Calculated properties

A sheet of MoTe2 was studied in PBEsol, where its WF equals 4.50 eV. An atomically thin sheet of NbMoS₄ was studied in LDA, where its WF equals 6.29 eV. Within LDA, an atomically thin sheet of tantalum disulfide (+2.4% uniaxial strain in its plane, at right angles to a shortest lattice vector) is found to have a WF of 6.23 eV. A sheet of AgF (-1% biaxial strain in its plane) was studied in AM05, where its WF equals 6.29 eV. An atomically thin sheet of GeSeTe (-0.5% biaxial strain in its plane) was studied in vdW-DF-cx (remark: doubtful), where its WF equals 5.28 eV. Within r²SCAN+rVV10, an atomically thin sheet of HfSn₂Te₆ is found to have a WF of 5.49 eV. An atomically thin sheet of NbWTe₄ (+1% uniaxial strain in its plane, at right angles to a shortest lattice vector) was studied in WC, where its WF equals 5.04 eV. Within r²SCAN+rVV10, an atomically thin sheet of WMo₂ReS₈ is found to have a WF of 4.24 eV.